Computed values

m-Hf0.5Zr0.5O2 (111) slab in vacuum (P21/c, 5 cation layers), Hf/Zr in alternate layers, double-sided adsorption, 2 H2O per side, cell area 49 Å²; r2SCAN+rVV10 (remark: not checked against measurements); tensile surface stress along the 7.29 Å in-plane lattice vector (compression negative) 4.06 N/m; in-plane surface stress normal to the 7.29 Å lattice vector (positive = tensile) 0.56 N/m; absolute off-diagonal component of the surface stress tensor, with one axis along the 7.29 Å cell edge 0.80 N/m